Sc4SbP3 (space group Pm-3m) | PET-OMAD-S (machine-learned potential) | formation enthalpy -1.31 eV atom⁻¹